Simulation summary

harmonic transition-state theory on r2SCAN+rVV10//rev-vdW-DF2 run on dissociation of adsorbed HCl into adsorbed Cl and H on Si-terminated IrSi(011) (lattice axes ordered b < a < c) precovered with 12.7 F per nm², 1.57 nm² of surface per periodic cell (remark: the same calculation in rev-vdW-DF2 missed its lab check on clean surfaces' barriers; the layer has a lower arrangement that the search missed; the surface itself rearranges; counts from the reactant's rearranged layer; the search may have missed a lower arrangement of the layer; may include a further rebuilding of the surface; the layer is metastable; any barrier to entering the layer is left out; only an estimate, as no saddle converged) finished: log10(reaction probability per collision from the gas) at 300 °C, site blocking by the layer ignored = -0.1
RPBE//rev-vdW-DF2 run on reaction MeCpH* → (MeCp)* + H* on the Ir(100) surface, MeCpH: 1-methylcyclopentadiene (remark: not checked against measurements) finished: ΔE_rxn (species adsorbed separately) = -0.66 eV
HSE06 run on wurtzite gallium(III) nitride, scandium–iron complex (Sc_{Ga}–Fe_{Ga}), charge +1, spin 2, about C1 symmetry, nucleus: Sc with 4 N at 2.04 to 2.13 Å, part of the defect, 3.2 Å from the atom with the most spin (remark: transition-metal guests' couplings missed their lab check) finished: isotropic ⁴⁵Sc hyperfine coupling constant A_iso = 2.20 MHz, b(⁴⁵Sc) (where A_∥ = a + 2b) = 0.72 MHz
HISS run on monoclinic hafnium dioxide (P21/c, no. 14), lutetium–indium complex (Lu_{Hf}–In_{Hf}), total magnetic moment 1 μB for q = -1 and 0 μB for q = -2, metastable configuration at q = -2 (remark: one charge is never the lowest (negative U); the pair isn't bound at some charges; such barriers missed their lab check, and real ones can be far lower) finished: Marcus electron-capture barrier, q = -1 = 2.42 eV